Compound; Case; Theory; Remark; Energy of the transition state relative to the gas-phase reactant [eV]
loss of one Br atom from adsorbed MoO2Br2 to the Mo(321) surface, leaving MoO2Br* and Br*, at a boron precoverage of 16.2 atoms per nm²; 1.11 nm² cell; rev-vdW-DF2; "this method missed its lab check on clean surfaces' barriers; the search may have missed a lower arrangement of the layer"; -3.16